DFT results

Compound & Symmetry & System & experimental value & Theory & Remark & Surface energy per unit area [J/m²] \\
\hline
WRhNi$_6$ (100) surface & I4/mmm & slab thickness = 5.5 Å & - & GGA-PBEsol & - & 2.82 \\
Al (0001) surface & R$\bar{3}$m & slab thickness = 14.0 Å & Al (fcc, Fm-3m): mean surface energy 1.169 J/m² (polycrystal, ultrasonic measurement) & HISS & doubtful: it includes the strain energy of another functional's geometry & 0.87 \\
SrPo (001) surface & Fm$\bar{3}$m & slab thickness = 10.1 Å & - & PET-MAD-S 1.6 (machine-learned potential) & - & 0.32 \\
VCrIrSi (110) surface & F$\bar{4}$3m & slab thickness = 6.2 Å & - & PET-OMat-S (machine-learned potential) & - & 2.07 \\
CdHgZnTe$_3$ (11$\bar{2}$0) surface & P3m1 & slab thickness = 9.0 Å & - & GGA-PBEsol & - & 0.22 \\
Ir2ZnAl & Fm-3m & (110) surface, 12.7 Å film & - & HISS+SOC & doubtful: it includes the strain energy of another functional's geometry & 2.54 \\
ZrTi$_2$Ni$_9$ (0001) surface & R$\bar{3}$m & slab thickness = 12.5 Å & - & r2SCAN+SOC & - & 2.48 \\
Zr$_6$Mn$_7$ (10$\bar{1}$1) surface & R$\bar{3}$m & slab thickness = 8.4 Å & - & HSE06 hybrid DFT & doubtful: it includes the strain energy of another functional's geometry & -0.28 \\
Fr2RbLuF6 & Fm-3m & (110) surface, 13.6 Å film & - & PET-MAD-S 1.6 (machine-learned potential) & - & 0.29 \\
Sr$_2$PdGe$_2$ (010) surface & C2/m & slab thickness = 6.6 Å & - & SevenNet-l3i5 (machine-learned potential) & - & 0.66 \\
MgNi2Sb & Fm-3m & (110) surface, 4.3 Å film & - & r2SCAN+rVV10 & - & 0.98 \\
BaZnAl3 & I-4m2 & (100) surface, 13.4 Å film & - & HSE06 hybrid DFT & doubtful: it includes the strain energy of another functional's geometry & 0.86 \\
Sr$_2$OsH$_6$ (110) surface & Fm$\bar{3}$m & slab thickness = 10.7 Å & - & PET-OMAD-S (machine-learned potential) & - & 0.65 \\
CdSn4Se5 & I4/m & (100) surface, 9.3 Å film & - & PET-MAD-S 1.6 (machine-learned potential) & - & 0.29 \\
GaNbO4 & P2/c & (010) surface, 16.7 Å film & - & SevenNet-l3i5 (machine-learned potential) & - & 0.96 \\
Ca$_2$MnBiO$_6$ (010) surface & C2/m & slab thickness = 8.3 Å & - & HSE06 hybrid DFT & not the ground state; doubtful: it includes the strain energy of another functional's geometry & 1.11 \\
Cr$_2$Ag$_2$SbS$_6$ (010) surface & C2/m & slab thickness = 5.4 Å & - & r2SCAN meta-GGA & - & 0.64 \\
MgPt$_5$Al$_2$ (100) surface & I4/mmm & slab thickness = 10.0 Å & - & r2SCAN meta-GGA & - & 1.79 \\
Ti$_2$NbRh$_3$ (110) surface & P4/mmm & slab thickness = 6.2 Å & - & optB88-vdW & doubtful: it includes the strain energy of another functional's geometry & 2.11 \\
BaZn2AlGe & I4mm & (100) surface, 6.7 Å film & - & DFT-LDA & doubtful: it includes the strain energy of another functional's geometry & 1.15 \\
MgCdO$_2$ (001) surface & Pmmn & slab thickness = 12.8 Å & - & HSE06 hybrid DFT & - & 1.22 \\
Sc$_2$Pt$_2$In (100) surface & P4/mbm & slab thickness = 11.3 Å & - & r2SCAN meta-GGA & - & 1.54 \\
LiNbOsSn (110) surface & F$\bar{4}$3m & slab thickness = 8.9 Å & - & r2SCAN+D3(BJ)-ATM+SOC & doubtful: it includes the strain energy of another functional's geometry & 2.31 \\
YScCu$_2$Ga$_2$ (11$\bar{2}$0) surface & P$\bar{3}$m1 & slab thickness = 4.2 Å & - & HSE06 hybrid DFT & doubtful: it includes the strain energy of another functional's geometry & 1.51 \\